Computed values

According to HSE06, the F<sub>O</sub> defect (next to 1 Fe) in FeNaK<sub>2</sub>O<sub>3</sub> (space group Cmme, orthorhombic) (substitution level 1/12) has a ΔE<sub>sub</sub> of -1.30 eV.
According to HSE12, Ir<sub>4</sub>Ru (space group I4/m, tetragonal) has a calculated electronic band gap of 0.00 eV.
According to PET-MAD-S 1.6 (machine-learned potential), MgBa<sub>2</sub>B<sub>2</sub>S<sub>6</sub> (space group C2/m, monoclinic) (remark: without LO-TO splitting) has a highest Γ-point phonon frequency of 840 cm⁻¹.
At the r2SCAN+rVV10 level, the Au<sub>Rh</sub> defect in RhTi<sub>2</sub> (space group I4/mmm, tetragonal) (substitution level 1/9) shows a density of states within about 0.4 eV of the Fermi energy of 0.583 states/eV per atom.
According to r2SCAN+D3(BJ), a sheet of In2SSe2 (space group C2/m) (2 layers) has a valence band maximum below the vacuum level of 6.43 eV.
According to GGA-PBEsol, the neutral V<sub>Sc</sub> defect (site 2 of 2) in AlSc<sub>4</sub>YN<sub>6</sub> (space group P2/m, monoclinic) (supercell size: 24 atoms) (remark: doubtful: the moment doesn't fit the electron count, so bands are partly filled on this k-mesh) has a net μ<sub>spin</sub> per cell of 1.593 μB and a largest atomic spin magnetic moment of 0.383 μB.
According to GGA-PBEsol, the (101) face of Co<sub>2</sub>SrSb<sub>2</sub> (space group I4/mmm, tetragonal) (slab thickness = 12.0 Å) has a calculated electronic band gap of 0.00 eV.
According to r²SCAN, AuNbSe<sub>2</sub> (space group P6<sub>3</sub>/mmc, hexagonal) has a calculated electronic band gap of 0.00 eV.
According to r²SCAN, Ca6HfO8 (space group Fm-3m) has a volume of 14.5 Å³/atom.
At the AM05 level, P substituting for O (3-fold site) in fergusonite LuNbO4 (space group C2/c) (1 in 16) shows a net μ<sub>spin</sub> per cell of 1 μB and a largest atomic spin magnetic moment of 0.275 μB.
At the LDA level, the (110) face of NbN (niobium(III) nitride) (space group I4<sub>1</sub>md, tetragonal) (slab thickness = 4.1 Å) (remark: doubtful: it includes the strain energy of another functional's geometry) shows a γ<sub>surf</sub> of 3.22 J/m2.
According to r²SCAN, Ga<sub>2</sub>Mg (space group I4/mmm, tetragonal) has a density of states within about 0.2 eV of the Fermi energy of 0.359 states/eV per atom and an average Fermi velocity of 11.96 10⁵ m/s.
According to r²SCAN, ordered Ba<sub>2</sub>Si<sub>0.5</sub>Ge<sub>0.5</sub> (space group R-3m, rhombohedral) has a volume of 42.8 Å³/atom.
According to HSE06+D3(BJ), a 2D slab of TaSe<sub>2</sub> (tantalum(IV) selenide) (space group R-3m, rhombohedral) (N = 2 layers) has a density of states within about 0.2 eV of the Fermi energy of 0.472 states/eV per atom.
At the r2SCAN+SOC level, a neutral Sc vacancy in La2Sc2Ge2N (space group I4/mmm) (35-atom cell) shows a density of states within about 0.4 eV of the Fermi energy of 0.476 states/eV per atom.
At the GGA-PBEsol level, a neutral P vacancy (next to 1 Ga and 3 In) in In4GaP2As3 (space group P1) (30-atom cell, from the pure elements) shows a formation enthalpy of 2.50 eV.